Task: estimate the DFT (r2SCAN) result for MgZrBi (P4/nmm, tetragonal).
Answer: DOS within ~0.4 eV of E_F 0.412 states/eV per atom

Q: What does DFT (r2SCAN) give for magnesium orthogermanate (Fddd, orthorhombic)?
A: The heat of formation is -2.4 eV per atom.

Q: What does MN15-L give for MnP-type WP (Pnma) (+2% uniaxial strain along [100])?
A: The DOS within ~0.2 eV of E_F is 0.372 states/eV per atom.

Task: estimate the r2SCAN0 result for InGaPSb (R3m).
Answer: calculated smallest valence-to-conduction band gap at the same k-point 0.523 eV